| formula | space group | method | remark | result |
|---|---|---|---|---|
| Zn4TeSe3 | P-43m | r²SCAN | - | hole mass (harmonic mean over directions) 0.259 m_e; highest zone-centre vibration of the computed cell 199.9 cm⁻¹; energy of mixing from ZnTe and ZnSe in the F-43m structure 19.85 meV/atom |
| Pb3Ge2S2Se3 | R3m | r2SCAN+rVV10 | - | hole mass (harmonic mean over directions) 0.150 m_e |
| Ca6SnPbNF | F-43m | mBJ | - | hole mass (harmonic mean over directions) 0.113 m_e |
| BaPbBiTaO6 | Cm | r2SCAN+rVV10 | - | hole mass (harmonic mean over directions) 0.501 m_e |
| AgCdSbO4 | I-4 | r²SCAN | - | hole mass (harmonic mean over directions) 2.495 m_e |
| RbCd2BO3BrCl | R3 | r²SCAN | - | hole mass (harmonic mean over directions) 2.195 m_e; highest zone-centre vibration of the computed cell 1241 cm⁻¹; energy of mixing from RbCd2BO3Br2 and RbCd2BO3Cl2 in the R32 structure -0.443 meV/atom |
| HfZr2S2Se4 | P3m1 | r2SCAN+D3(BJ) | - | hole mass (harmonic mean over directions) 0.291 m_e |
| HfSn2GeO8 | Cmmm | DFT-LDA | - | hole mass (harmonic mean over directions) 1.601 m_e |
| K3La3S3TeSe2 | Cm | PBEsol+D3(BJ) | - | hole mass (harmonic mean over directions) 0.742 m_e |
| SrPtWO6 | P312 | r²SCAN | - | hole mass (harmonic mean over directions) 1.573 m_e |
| CsRb3Tl2In2Te4 | Pm | DFT-LDA | - | hole mass (harmonic mean over directions) 0.729 m_e; energy of mixing from Cs2TlInTe2 and Rb2TlInTe2 in the Pm structure 0.369 meV/atom |
| Li2ZnSiS2Te2 | C2 | r²SCAN | - | hole mass (harmonic mean over directions) 1.275 m_e |
| Sr2Ca4TeS5 | C2 | r²SCAN | - | hole mass (harmonic mean over directions) 0.572 m_e; highest zone-centre vibration of the computed cell 255.1 cm⁻¹ |
| LiScI4 | P2/m | DFT-LDA | doubtful | hole mass (harmonic mean over directions) 0.610 m_e |
| LiAgCdSiSe3Te | P1 | r²SCAN | doubtful | hole mass (harmonic mean over directions) 0.903 m_e |
| Cs2ThBr6 | P-3m1 | r²SCAN | doubtful | hole mass (harmonic mean over directions) 1.620 m_e |
| Fr2NaBiH2F4 | I4/mmm | r²SCAN | - | hole mass (harmonic mean over directions) 1.346 m_e |
| Tl2SrSnTe4 | I-42m | r²SCAN | - | hole mass (harmonic mean over directions) 0.366 m_e |
| CuCNSe | R3m | EV93 | - | hole mass (harmonic mean over directions) 0.575 m_e |
| CsBiTe2 | R3m | GGA-PBEsol | doubtful | hole mass (harmonic mean over directions) 1.555 m_e |
| Pb2MgN6C6O6 | R-3 | r²SCAN | - | hole mass (harmonic mean over directions) 1.927 m_e |
| Mg4HgZnO6 | P-3m1 | AM05 | - | hole mass (harmonic mean over directions) 1.159 m_e |
| Sr4PoS3 | Pm-3m | optB88-vdW | - | hole mass (harmonic mean over directions) 0.382 m_e; shear modulus (Hill average) 29.20 GPa; Young's modulus (Hill average) 71.73 GPa; highest zone-centre vibration of the computed cell 187.7 cm⁻¹; energy of mixing from SrPo and SrS in the Fm-3m structure 126.4 meV/atom; Poisson's ratio (Hill average) 0.228 |
| Cd3HgS3Te | Pc | r²SCAN | - | hole mass (harmonic mean over directions) 0.303 m_e; highest zone-centre vibration of the computed cell 282.0 cm⁻¹; energy of mixing from Hg4S3Te and Cd4S3Te in the Pmn21 structure 2.165 meV/atom |
| K2PbSTe | P21/m | GGA-PBEsol | - | hole mass (harmonic mean over directions) 0.605 m_e; shear modulus (Hill average) 6.90 GPa; Young's modulus (Hill average) 17.83 GPa; highest zone-centre vibration of the computed cell 284.9 cm⁻¹; Poisson's ratio (Hill average) 0.292; longitudinal speed of sound in a polycrystal 2.455 km/s |
| InAl2P2As | Imm2 | GGA-PBEsol | doubtful | hole mass (harmonic mean over directions) 0.526 m_e |
| Ag2PbSiS2Se2 | Fmm2 | GGA-PBEsol | - | hole mass (harmonic mean over directions) 0.546 m_e; shear modulus (Hill average) 13.73 GPa; Young's modulus (Hill average) 37.73 GPa; Poisson's ratio (Hill average) 0.374; longitudinal speed of sound in a polycrystal 3.419 km/s |
| Ga3B2P5 | R3m | AK13 | - | hole mass (harmonic mean over directions) 0.315 m_e |
| ZnSc2ZrN4 | I-4 | WC | - | hole mass (harmonic mean over directions) 1.929 m_e |
| K3LuTa2O8 | P-3m1 | r²SCAN | doubtful | hole mass (harmonic mean over directions) 4.023 m_e |
| Cd2Zn3S3Se2 | Imm2 | r²SCAN | - | hole mass (harmonic mean over directions) 0.380 m_e |
| Rb2NbSeCl5 | I4mm | r²SCAN | - | hole mass (harmonic mean over directions) 1.357 m_e |